Calculated properties

- Ru growth on Ru(0001) by thermal ALD, half-cycle A: Ru(Me-amd)2(CO)₂, half-cycle B: Al(CH₃)₃, doses: 10 Pa for 2 s then 100 Pa for 10 s, with 5 s purges, Me-amd: N,N'-dimethylacetamidinate: a mean-field microkinetic model on optB88-vdW//rev-vdW-DF2 (worse than guessing on published processes) (remark: this model missed its lab check; the model has no sink for the precursor's carbon, so any that stays limits growth; no growth of Ru, with solid C favoured; that may be false, as this functional puts deposition too far uphill; the co-reactant alone keeps depositing its own metal) net Ru growth per cycle (300 °C) 0.00 atoms/nm²
- a-InGaZnO (In:Ga:Zn = 1:3:2), Ga atom (bonded to 5 O; 3.77 Å from the defect) at an O vacancy holding one H (charge -1; as H on metal; the missing O was bonded to 2 In, 1 Ga and 1 Zn; nearest metals In at 2.0 Å, In at 2.2 Å, Ga at 2.2 Å, Zn at 2.3 Å and Ga at 3.5 Å): r²SCAN (remark: such values missed their lab check; a learned potential made the glass; metals trap two of the electrons, and in HSE06 such forms are almost never as stable as charge +1) quadrupole coupling C_Q of ⁷¹Ga 22.8 MHz, field-gradient asymmetry η 0.09
- reactant complex of the gas-phase oxidative addition Ir(acac)(CO) + H2 → IrH2(acac)(CO), singlet; acac: acetylacetonate: PBE0-D3(BJ)//ωB97X-D3(BJ) (remark: not checked against measurements) enthalpy at 298 K relative to the separated reactants -2.1 kJ/mol
- AlN (wurtzite), Zr content 18.8% of cation sites, compensating cation vacancies 6.25% of cation sites, σ = 0, single SQS configuration, Al₃₆Zr₉N₄₈: GGA-PBEsol static permittivity perpendicular to c (at fixed strain) 10.17, static permittivity along c (at fixed strain) 17.20
- Ir(CH2CHCH2)(CO)3 adsorbed on Si-terminated IrSi(011) (axes b < a < c): detailed balance with unit sticking on RPBE//rev-vdW-DF2 (remark: the same calculation in rev-vdW-DF2 missed its lab check on binding energies) log10 of the desorption rate constant in s⁻¹ (200 °C) 10.3, log10 of the desorption rate constant in s⁻¹ (300 °C) 12.1, log10 of the desorption rate constant in s⁻¹ (400 °C) 13.3
- the reaction SiHBr* → SiH* + Br* on Mo(111): harmonic transition-state theory on RPBE//rev-vdW-DF2 (remark: no saddle, as the path falls straight to the products; a reactant or product has no intact minimum; further bonds break past the saddle) log10 of the backward rate constant in s⁻¹ (300 °C, per site at unit coverages) -6.8
- amorphous InGaZnO4 of low density (5.24 g/cm³), 12 non-hydroxyl O atoms (those within 4 Å of the defect) at interstitial H (charge +1; as a hydroxyl; nearest metals Ga at 2.4 Å, Zn at 2.5 Å, In at 2.9 Å, Zn at 2.9 Å and Zn at 3.0 Å): r²SCAN (remark: not checked against measurements; a learned potential made the glass; includes a lasting rearrangement of the glass; without the cell's charged background, about 0.2 eV higher per unit of positive charge) mean initial-state O 1s binding-energy shift (relative to the same atoms without the defect) 0.10 eV
- intermediate of the gas-phase reaction Ru(C2H5)Cp(CO)2 + SiCl(OSiH3)3 → RuCpCl(CO)2 + Si(OSiH3)3(CH2CH3), singlet, whose only reacting bonds are the old Ru-C and the new Si-C; second reactant: a molecular model of a chloride; surface modeled: silica: r2SCAN-D4//ωB97X-D3(BJ) (remark: not checked against measurements) enthalpy at 298 K relative to the separated reactants 127.9 kJ/mol
- α-cristobalite SiO₂(101) surface with 4.9 single silanol groups per nm², band of the Si-H stretch of SiH3 bonded to O (the higher in wavenumber of 2 such; 2 modes per cell) at the reacting site before the step O-SiH3* + H2O → O-SiH2(OH)* + H2 (earlier: SiH3(NiPr2) binds at O-H and loses NiPr2 as HNiPr2), slab model with a cell area of 1.6 nm²: r2SCAN+rVV10 (remark: not checked against measurements) infrared intensity (per cell, field normal to the surface) 40 km/mol
- Os2Al3 (I4/mmm), antisite disorder, long-range order parameter 0.75, where 1 is ordered and 0 random, begun with parallel moments, atoms at rest, averaged over directions, two spin channels in parallel: r2SCAN + Kubo-Greenwood on PBEsol geometries (remark: not checked against measurements; spin mixing could raise it; the true value may be far higher, owing to localization; spin-orbit coupling, which is left out, would probably raise it; some moments ended antiparallel, which may not be the lowest order; this functional tends to overestimate metals' moments) residual resistivity 392 μΩ cm
- hydroxylated monoclinic HfO2(-111), with 2.3 terminal OH and 2.3 bridging OH per nm², reaction O-H* + AlCl3 → O-AlCl2* + HCl (first ligand exchange), computational cell spanning 1.31 nm^2: r2SCAN+rVV10 (remark: other bonds change too) length of the new Al-O bond in the product 1.72 Å
- SiCl2 adsorbed on Ru/Si-terminated CsCl-type RuSi(110): optB88-vdW//rev-vdW-DF2 (remark: the same calculation in rev-vdW-DF2 missed its lab check) adsorption energy (negative if bound) -2.48 eV, formation energy (against HCl(g), SiH4(g) and H2(g)) -2.73 eV
- a-InGaZnO (In:Ga:Zn = 10:1:1), In atom (neighbours O at 2.05, 2.15, 2.17, 2.17 and 2.25 Å; nearest metal Ga at 3.09 Å; 4.56 Å from the defect) at an O vacancy (charge +1; the missing O was bonded to 2 In and 1 Ga; nearest metals Ga at 2.0 Å, In at 2.3 Å, In at 2.7 Å, Zn at 3.6 Å and Ga at 3.8 Å): HSE06 on r2SCAN geometries (remark: not checked against measurements; a learned potential made the glass; this method's Ga and In couplings were 30 to 70% too small in two measured radicals; the isotropic part lacks core polarization; this form is never the stable one in HSE06) isotropic ¹¹⁵In hyperfine coupling 178 MHz, principal ¹¹⁵In hyperfine value (smallest in size) 176 MHz, principal ¹¹⁵In hyperfine value (middle in size) 176 MHz, principal ¹¹⁵In hyperfine value (largest in size) 182 MHz
- a-InGaZnO (In:Ga:Zn = 3:1:2), In atom (bonded to 6 O; 2.52 Å from the defect) at an O vacancy holding one H (charge +1; as H on metal; the missing O was bonded to 3 In; nearest metals In at 2.0 Å, In at 2.3 Å, In at 2.5 Å, Zn at 3.6 Å and In at 3.7 Å): r²SCAN (remark: not checked against measurements; a learned potential made the glass; without the cell's charged background, about 0.2 eV higher per unit of positive charge; with the core hole its sign may differ) initial-state In 1s binding-energy shift (relative to its element's mean in the defect-free film) 0.40 eV, initial-state In 1s binding-energy shift (relative to the same atom without the defect) 0.49 eV
- the gas-phase ligand exchange Cu(Me-amd) + Al(CH3)3 → Cu(CH3) + Al(Me-amd)(CH3)2, Me-amd: N,N'-dimethylacetamidinate: ωB97X-D3(BJ) Cu-C distance (new bond in the first product) 1.91 Å, Cu-C Mayer bond order (new bond in the first product) 1.11, Hirshfeld charge on the Cu in the first product 0.27 e, Al-N distance (new bond in the second product) 1.94 Å, Al-N Mayer bond order (new bond in the second product) 1.28, Hirshfeld charge on the Al in the second product 0.49 e
- MoO₂F + HF abstraction channel of the gas-phase H + MoO₂F₂ reaction: PBE0-D3(BJ)//ωB97X-D3(BJ) (remark: the same calculation in ωB97M-V missed its lab check on activation energies) activation enthalpy at 298 K (from separated reactants, doublet path) 50.1 kJ/mol
- GaN (P63mc), wurtzite structure, under a constant hydrostatic tension of 2 GPa, in shear on (0001) along [1-100], other stresses relaxed, stress and strain counted from the hydrostatic state: r²SCAN volume change (at 1.4% shear strain) 0.0 %, volume change (at 3.5% shear strain) 0.0 %, volume change (at 7% shear strain) -0.1 %, volume change (at 10.5% shear strain) -0.2 %, volume change (at 14% shear strain) -0.4 %, volume change (at 17.5% shear strain) -0.7 %
- aqueous [In(H2PO2)(H2O)5]²⁺, octahedral, singlet, ligand bound by 1 O; ligand, in any protonation state: hypophosphite: ωB97M-V/SMD//B3LYP-D4 with no outer waters intrinsic atomic orbital charge on In 1.70 e, intrinsic atomic orbital charge on the H2PO2 ligand -0.57 e, mean intrinsic atomic orbital charge per water ligand 0.17 e, intrinsic atomic orbital charge on the most positive H 0.448 e
- non-crystalline Ga₂O₃, Ga atom (bonded to 4 O; 3.79 Å from the defect) at interstitial H (charge -1; as a hydroxyl; nearest metals Ga at 2.3 Å, Ga at 2.5 Å, Ga at 2.6 Å, Ga at 2.9 Å and Ga at 3.2 Å): LAK on r2SCAN geometries (remark: such values missed their lab check; a learned potential made the glass; metals trap two of the electrons, and in HSE06 such forms are almost never as stable as charge +1; includes a lasting rearrangement of the glass) quadrupole coupling C_Q of ⁷¹Ga -17.1 MHz
- the gas-phase reaction TaF4I → TaF4 + I: a collision-limit estimate on ωB97M(2)//PBE0-D3(BJ) (remark: not checked against measurements) log10 of an upper bound on the high-pressure rate constant in s⁻¹ (200 °C) -12.8, log10 of an upper bound on the high-pressure rate constant in s⁻¹ (300 °C) -7.6, log10 of an upper bound on the high-pressure rate constant in s⁻¹ (400 °C) -4.0
- gaseous InEt2Cl⁺, doublet, cation of: chlorodiethylindium: ωB97X-D3(BJ) highest Hirshfeld spin population on one ethyl ligand 0.73, Hirshfeld spin population on the Cl atom 0.03
- aqueous species Cr(H₂O)₆²⁺, octahedral, S = 2: B3LYP-D4/C-PCM with 12 explicit outer waters mean bond length from Cr to water 2.236 Å, mean number of hydrogen bonds donated to the outer waters 12, mean number of hydrogen bonds accepted from the outer waters 5.7
- wurtzite CdSe (P63mc), Ti on Cd's site: HSE (remark: this method missed its lab check on levels) emission width at 300 K (electron capture at charge +2) 0.35 eV
- GaAs (P63mc), slip by 1/3[-1-123] on (11-22), between atomic planes 1.28 Å apart: PBEsol on r2SCAN geometries (remark: not checked against measurements) unstable stacking fault energy (relaxed only along the normal) 1711 mJ/m²
- coherently strained V on Pd(111): r2SCAN+rVV10 (remark: this method missed its lab check on wetting; the slab's magnetism may be an artefact) energy per atom to add monolayer 1 from the unstrained bulk metal (negative if it wets) 0.32 eV, energy per atom to add monolayer 2 from the unstrained bulk metal -0.25 eV, energy per atom to add monolayer 3 from the unstrained bulk metal 0.09 eV, change in surface energy from the first monolayer, against the bulk metal 0.78 J/m², binding energy per atom of the first monolayer against free atoms (positive if bound) 4.59 eV, energy per atom to bury the first monolayer under the substrate's top layer -1.11 eV
- the gas-phase dissociation HfF(OH)2⁻ → HfF(OH) + OH⁻: ωB97M-V//ωB97X-D3(BJ) (remark: not checked against measurements) dissociation energy at 0 K 4.33 eV
- β-Si3N4(0001) with 6.0 NH2 and 6.0 NH per nm², etch step (*N)2(*NH)SiBr + HF(g) + H2O(g) → (*N)2SiBrF···*NH2 + H2O(g) (HF adding across the Si-N back bond (to *NH), with H2O as the proton's relay), 1.50 nm² cell: RPBE//r2SCAN+rVV10 (remark: not checked against measurements) co-adsorption energy of both molecules before reaction (negative if bound) -0.49 eV
- AlFI₂* → AlFI* + I* on Al/Co-terminated CoAl(110): harmonic transition-state theory on r2SCAN+rVV10//rev-vdW-DF2 (remark: the same calculation in rev-vdW-DF2 missed its lab check on barriers; the slab's lower magnetic state isn't used) log10 of the reaction probability per collision from the gas (300 °C) 0.0
- gaseous LaCp2Br: PBE0-D3(BJ) shortest La-C distance (centre to ligand) 2.778 Å, longest La-C distance (centre to ligand) 2.790 Å, La-Br distance (centre to ligand) 2.802 Å, intrinsic atomic orbital charge on the central La 1.14 e, Bader charge on the central La 1.92 e
- the gas-phase reaction Si3H8 + NH3 → SiH(SiH3)2(NH2) + H2: transition-state theory on CCSD(T)//PBE0-D3(BJ) (remark: not checked against measurements; the barrier from the reactants' complex may be much higher) log10 of the rate per molecule in s⁻¹ under 100 Pa of the co-reactant (200 °C) -16.1, log10 of the rate per molecule in s⁻¹ under 100 Pa of the co-reactant (300 °C) -12.8, log10 of the rate per molecule in s⁻¹ under 100 Pa of the co-reactant (400 °C) -10.5
- isolated neutral Ar–Te diatomic system, vs. Ecm, classical scattering on the repulsive part of V(r), lowest state found: scalar-relativistic r2SCAN (remark: not checked against measurements) momentum-transfer cross section (at 100 eV) 4.78 Å², momentum-transfer cross section (at 300 eV) 2.83 Å², momentum-transfer cross section (at 1000 eV) 1.42 Å², momentum-transfer cross section (at 3000 eV) 0.688 Å²
- CH₃O* → CH₃* + O* on Si/Ti-terminated Ti₅Si₃(0001): harmonic transition-state theory on RPBE//rev-vdW-DF2 (remark: its magnetic state may differ from rev-vdW-DF2's; the program warned about an electronic state; an adsorbed atom has sunk below the surface) log10 of the backward rate constant in s⁻¹ (300 °C, per site at unit coverages) -13.7